{"formula": "glassy Ga2O3", "case": "Ga atom (neighbours O at 1.85, 1.87, 1.93 and 1.95 Å; H at 1.77 Å; nearest metal Ga at 3.02 Å; 1.77 Å from the defect) at interstitial H (charge 0; as H on metal; nearest metals Ga at 1.8 Å, Ga at 1.9 Å, Ga at 2.4 Å, Ga at 2.9 Å and Ga at 3.0 Å)", "xc": "LAK on r2SCAN geometries", "remark": "a learned potential made the glass; the structure isn't a minimum in HSE06; the isotropic part lacks core polarization; this form is never the stable one in HSE06", "isotropic ⁶⁹Ga hyperfine interaction A_iso [MHz]": 122, "gallium-69 principal hyperfine value of least magnitude [MHz]": 90.0, "intermediate-magnitude ⁶⁹Ga A-tensor principal component [MHz]": 94.0, "gallium-69 principal hyperfine parameter A of largest magnitude [MHz]": 183}
{"formula": "a-InGaZnO4 model prepared by cooling at 3 K/ps", "case": "Ga atom (neighbours O at 1.83, 1.88, 1.88 and 1.88 Å; nearest metal In at 3.18 Å; 2.4 Å from the defect) at interstitial H (charge 0; as H on metal; nearest metals Zn at 1.8 Å, Ga at 2.1 Å, Ga at 2.4 Å, Ga at 2.6 Å and Ga at 3.3 Å)", "xc": "r²SCAN", "remark": "a learned potential made the glass; the structure isn't a minimum in HSE06; this method's Ga and In couplings were 30 to 70% too small in two measured radicals; the isotropic part lacks core polarization; this form is never the stable one in HSE06", "isotropic ⁶⁹Ga hyperfine interaction A_iso [MHz]": -41.1, "gallium-69 principal hyperfine value of least magnitude [MHz]": -39.9, "intermediate-magnitude ⁶⁹Ga A-tensor principal component [MHz]": -40.9, "gallium-69 principal hyperfine parameter A of largest magnitude [MHz]": -42.7}